Simulation summary

HSE06-D3(BJ)//r2SCAN+rVV10 with a ωB97M-V cluster correction gives the reaction O-H* + BCl3 + H2O → O-BCl2* + HCl + H2O (first ligand exchange) on α-cristobalite SiO2(101) with 4.9 single silanols per nm² (1.63 nm² cell) (remark: r2SCAN+rVV10 missed its lab check on barriers) an activation barrier from an intermediate of 0.55 eV, a ΔE‡ relative to separated reactants of -1.37 eV, a backward barrier from an intermediate of 0.52 eV and an overall barrier height including desorption, max(E_j − E_i) over all states i and later states j of 1.19 eV. HSE06-D3(BJ)//r2SCAN+rVV10 predicts that the reaction Si-N-H* + WF6 → Si-N-WF5* + HF (next cycle's ligand exchange; following N-H* + SiCl4 → N-SiCl3* + HCl and then N-SiCl3* + NH3 → N-SiCl2(NH2)* + HCl and then N-SiCl2(NH2)* + NH3 → N-SiCl(NH2)2* + HCl and then N-SiCl(NH2)2* + NH3 → N-Si(NH2)3* + HCl; the grafted Si is bonded to one NH of the surface) on β-Si3N4(0001) with NH2 at 6.0 × 10¹⁴ cm⁻² and NH at 6.0 × 10¹⁴ cm⁻² (1.50 nm² cell) (remark: r2SCAN+rVV10 missed its lab check on barriers) has an activation energy from the adsorbed state of 1.13 eV, a ΔE‡ relative to separated reactants of 0.08 eV, a transition-state energy relative to the adsorbed products of 0.62 eV and an overall barrier height including desorption, max(E_j − E_i) over all states i and later states j of 1.13 eV. RPBE//r2SCAN+rVV10 gives the reaction MeOH → OMe* + H* (dissociative adsorption) on unpassivated Ge(100) p(2×2) surface with buckled dimers (1.28 nm² cell) (remark: r2SCAN+rVV10 missed its lab check on barriers) an activation energy from the adsorbed state of 0.86 eV, an apparent activation energy (TS relative to the separated reactants) of 0.73 eV and a backward reaction barrier of 1.10 eV. r2SCAN+rVV10 predicts that the etch step (*Si)3SiH + Br(g) → (*Si)3Si• + HBr(g) (Br• taking H) on Si(111) surface with each topmost Si atom bonded to one H atom (1.15 nm² cell) (remark: this method missed its lab check on barriers; a barrierless path may exist; semilocal DFT tends to lower or remove radicals' barriers; the saddle may be that of another motion) has a kinetic barrier from the starting point of the reaction pathway of 0.00 eV. RPBE//r2SCAN+rVV10 gives the reaction O-H* + O-GaMe2* → (O)2GaMe* + CH4 (later ligand exchange; following O-H* + GaMe3 → O-GaMe2* + CH4; the grafted Ga is bonded to two O of the surface) on amorphous InGaZnO4 with an areal OH density of 6.9 groups/nm² (1.16 nm² cell) (remark: r2SCAN+rVV10 missed its lab check on barriers; one patch of a glass that a learned potential made; other bonds change too; the ligand first passes to the surface, so it's no direct exchange) an E_act, greatest rise from an energy minimum to a first-order saddle point of 1.87 eV and a reverse activation barrier, largest minimum-to-saddle rise of 1.43 eV. r2SCAN+rVV10 predicts that the etch step (*GeCl)(*Si)2SiCl + H(g) → (*Si)2SiHCl + *GeCl• (H• breaking the Si-Ge dimer bond, from the Si side) on Si0.5Ge0.5(100)-(2×1), with one Cl on each dimer atom (at a site where one Si atom starts bonded to Cl at 2.05, Si at 2.35, Si at 2.36, Ge at 2.47 Å, 1.22 nm² cell) (remark: this method missed its lab check on barriers; no saddle was found; one random arrangement of the alloy; semilocal DFT tends to lower or remove radicals' barriers) has an activation energy referenced to the starting configuration of the path of 0.00 eV. HSE06-D3(BJ)//r2SCAN+rVV10 predicts that the reaction H(g) + CH3* → CH2* + H2(g) (abstraction by a radical) at a surface Si atom on otherwise H-covered 4H-SiC(0001) (a neighbouring Si bears H, 0.98 nm² cell) (remark: r2SCAN+rVV10 missed its lab check on barriers) has an activation energy from the adsorbed state of 0.43 eV, an apparent activation energy (TS relative to the separated reactants) of 0.40 eV, a barrier for the back reaction of the adsorbed products of 0.47 eV and an energetic span δE, max(E_j − E_i) with state j after state i, desorption included of 0.43 eV. RPBE//r2SCAN+rVV10 predicts that the reaction Ga(CH3)3(g) → Ga(CH3)2* + CH3* (dissociative adsorption) at the two atoms of one dimer (bare As and bare As) on bare AlAs(001)-c(4×4) (β structure) (the dimer is the middle one of its block, 1.28 nm² cell) (remark: r2SCAN+rVV10 missed its lab check on barriers; a lower path may exist) has an activation energy from the adsorbed state of 1.58 eV, an apparent activation energy (TS relative to the separated reactants) of 1.76 eV, a backward reaction barrier of 1.71 eV and an overall activation energy, largest rise from any state to a later one of 1.76 eV. ωB97M-V//r2SCAN+rVV10 predicts that the reaction O-Zr(C5H5)(NMe2)2* → O-ZrH(C5H5)(NMe2)* + MeN=CH2 (β-hydride elimination; following O-H* + ZrCp(NMe2)3 → O-Zr(C5H5)(NMe2)2* + HNMe2; the grafted Zr is bonded to two O of the surface) on hydroxylated m-ZrO2(-111), OH_br density = 4.5 nm⁻² (br = bridging) (1.33 nm² cell) (remark: not checked against measurements; a lower path may exist; the saddle may be that of another motion) has an activation barrier of 2.28 eV and a barrier for the back reaction of the adsorbed products of 1.37 eV. ωB97M-V//r2SCAN+rVV10 predicts that the reaction O-H* + SnMe4 → O-SnMe3* + CH4 (first ligand exchange) on hydroxylated rutile SnO2(110) with 4.7 terminal OH and 4.7 bridging OH per nm² (1.29 nm² cell) (remark: r2SCAN+rVV10 missed its lab check on barriers; sensitive to the slab's thickness) has an activation energy from the adsorbed state of 1.38 eV, an apparent activation energy (TS relative to the separated reactants) of 0.89 eV, a barrier for the back reaction of the adsorbed products of 2.24 eV and an energetic span δE, max(E_j − E_i) with state j after state i, desorption included of 1.38 eV. RPBE//r2SCAN+rVV10 gives the reaction O-H* + O-InMe2* → (O)2InMe* + CH4 (later ligand exchange; following O-H* + InMe3 → O-InMe2* + CH4; the grafted In is bonded to one O and one OH of the surface) on hydroxylated m-HfO2(-111) (2.3 terminal OH nm⁻², 2.3 bridging OH nm⁻²) (1.31 nm² cell) (remark: r2SCAN+rVV10 missed its lab check on barriers) an activation energy of 1.54 eV and a transition-state energy relative to the adsorbed products of 1.30 eV. rev-vdW-DF2//r2SCAN+rVV10 predicts that the ligand transfer F* + BCl3 → Cl* + BFCl2, which hands Cl to a top Al atom (originally bonded to 5 F; already with 1 Cl in place of as many F) on 5-coordinate surface site on α-AlF3(01-12) (1.92 nm² cell) (remark: r2SCAN+rVV10 missed its lab check on barriers; no saddle was found; other bonds change too; the ligand ends on another atom) has an activation energy from the adsorbed state of 0.35 eV.